Computed values

[transition-state theory on HSE06-D3(BJ)//r2SCAN+rVV10 with a ωB97M-V cluster correction] α-cristobalite SiO₂(101) surface with 4.9 single silanol groups/nm², reaction O-SiH2(NMe2)* + H2O → O-SiH2(OH)* + HNMe2 (co-reactant's ligand exchange; following O-H* + SiH2(NMe2)2 → O-SiH2(NMe2)* + HNMe2; the grafted Si is bonded to one O of the surface), simulation cell of area 1.63 nm² (remark: r2SCAN+rVV10 missed its lab check on barriers): log10 of the rate constant of crossing the barrier in s⁻¹ (from the adsorbed state, 300 °C) = 5.3, log10 of the rate constant of crossing the barrier in s⁻¹ (from the adsorbed state, 400 °C) = 6.2